Compound & Symmetry & Functional & Remark & Mixing energy relative to Au$_{5}$Cu$_{4}$ and Au$_{5}$Ni$_{4}$ in the I4/mmm structure [meV per atom] \\
\hline
Au$_{5}$Cu$_{2}$Ni$_{2}$ & Imm2 & r2SCAN & doubtful: it includes the strain energy of another functional's geometry & 0.446 \\